Q: What does LDA+SOC give for a (110) thin film of W (film thickness ~9 Å)?
A: The density of states within about 0.2 eV of the Fermi level is 0.721 states/eV per atom.

Q: What does vdW-DF-C09 give for the CoNi2Si6(100) surface (Immm) (3.8 Å slab) (remark: doubtful)?
A: The density of states within about 0.2 eV of the Fermi level is 0.328 states/eV per atom.

Task: estimate the LDA result for the PdNi(100) surface (C2/m) (8.5 Å slab).
Answer: density of states within about 0.2 eV of the Fermi level 1.705 states/eV per atom, spin polarisation near the Fermi level -77.42 % and largest spin moment on one atom 0.836 μB

Task: estimate the PW91 result for delta-WN.
Answer: density of states within about 0.2 eV of the Fermi level 0.494 states/eV per atom and mean Fermi velocity 7.250 10⁵ m/s

Q: What does PBE give for the SnSi2(100) surface (I4/mmm) (8.3 Å slab) (remark: doubtful)?
A: The density of states within about 0.2 eV of the Fermi level is 0.537 states/eV per atom.

Q: What does r2SCAN give for the Ti2SiGe(100) surface (Pmn2_1) (7.3 Å slab)?
A: The density of states within about 0.2 eV of the Fermi level is 0.602 states/eV per atom.

Task: estimate the r2SCAN result for AgCuIn4 (I422).
Answer: density of states within about 0.2 eV of the Fermi level 0.372 states/eV per atom

Q: What does r²SCAN+SOC give for the Nb(001) surface (14.7 Å slab)?
A: The density of states within about 0.2 eV of the Fermi level is 1.058 states/eV per atom.

Q: What does PBEsol give for the PtInSn(010) surface (Pmmn) (4.5 Å slab)?
A: The density of states within about 0.2 eV of the Fermi level is 0.465 states/eV per atom.

Task: estimate the PBE result for the body-centered tetragonal Sn(101) surface (I4/mmm) (11.0 Å slab) (remark: doubtful).
Answer: density of states within about 0.2 eV of the Fermi level 0.620 states/eV per atom

Q: What does PBE give for the (001) surface of orthorhombic PtSi (Pnma) (9.0 Å film)?
A: The density of states within about 0.2 eV of the Fermi level is 0.398 states/eV per atom.

Q: What does PBE give for the PtNiGe(100) surface (I-4m2) (3.9 Å slab)?
A: The density of states within about 0.2 eV of the Fermi level is 0.636 states/eV per atom.

Task: estimate the PBEsol result for the (010) surface of Pb3GeSn2 (Imm2) (13.9 Å film) (remark: doubtful).
Answer: density of states within about 0.2 eV of the Fermi level 0.280 states/eV per atom

Task: estimate the LDA result for the (010) surface of AuCuSn2 (Imm2) (10.7 Å film).
Answer: density of states within about 0.2 eV of the Fermi level 0.469 states/eV per atom

Q: What does PBE give for the (110) surface of Co2FeAl (Fm-3m) (4.0 Å film)?
A: The density of states within about 0.2 eV of the Fermi level is 0.979 states/eV per atom, the spin polarisation near the Fermi level is -45.48 % and the largest spin moment on one atom is 2.558 μB.

Q: What does optB88-vdW give for the SrPd2Ge2(100) surface (I4/mmm) (8.7 Å slab)?
A: The density of states within about 0.2 eV of the Fermi level is 0.604 states/eV per atom.